Within r²SCAN on r²SCAN+rVV10 geometries, a free-standing (001) film of 8 cation layers cut from tetragonal (P42/nmc) Hf0.5Zr0.5O2 (indexed on a 3.6 × 3.6 × 5.2 Å cell, Hf and Zr in alternate planes, with 2 H2O taken up on each face per 26 Å² cell) (remark: not checked against measurements) is found to have a polymorph energy of the bulk from which the slab was cut, measured from the monoclinic (P21/c) bulk of 113.7 meV per cation.
A Pt_i center in cubic La2O3 was studied in G0W0@r²SCAN + r²SCAN relaxation energies (remark: a lower state may be missing; spin-orbit coupling matters here, and is left out; less sure for a partly filled d or f shell; r2SCAN misplaces the host's 4f levels; the host's gap may be too narrow; not converged with the cell's size; not checked against measurements), where its (+2/0) CTL above the VBM equals 2.18 eV.
Within RPBE ΔSCF on r²SCAN+rVV10 geometries, a C atom (bonded to 3 H and N) of intact adsorbed MeNH2 on clean (100) surface of TiN (coverage 0.86 per nm²) (remark: not checked against measurements) is found to have a core-level C 1s binding-energy shift (relative to C bonded to 3 H and N in gaseous MeNH2, after adding the adsorbate-free surface's work function) of -1.82 eV.
Within r²SCAN molecular dynamics, the recoil ejection of OH from the surface of GaN(10-10), with one OH on each top Ga and one H on each top N (kick along the outward normal to the group OH as a whole, which has 1 O-Ga bond to the surface and whose O lies 0.48 Å below the highest atom, 0.99 nm² cell at 0 K, one trajectory after a recoil of 5.243 eV) is found to have a Δz of OH at 7.28 fs of 0.53 angstrom, a Δz of OH at 15.85 fs of 1.05 angstrom, a Δz of OH at 26.35 fs of 1.53 angstrom, a Δz of OH at 39.85 fs of 2.01 angstrom, a Δz of OH at 57.85 fs of 2.52 angstrom and a Δz of OH at 78.85 fs of 3.01 angstrom.